Simulation summary

* SnAgCa2 (P4/mmm, no. 123): r²SCAN electrons per atom (filled shells, Ag 4d) 9.9, band centre from the Fermi level (filled shells, Ag 4d) -4.66 eV, electrons per atom (filled shells, Sn 5s) 1.7, band centre from the Fermi level (filled shells, Sn 5s) -7.10 eV, electrons per atom (filled shells, Sn 5p) 3.9, band centre from the Fermi level (filled shells, Sn 5p) -1.70 eV